With DFT-PBE, we obtain for CoHfPtSi₂ (I4̄m2) a volume of 15 Å³/atom. With DFT-PBEsol, we obtain for Ge₂Ni₂Th (I4/mmm) a volume of 16 Å³/atom.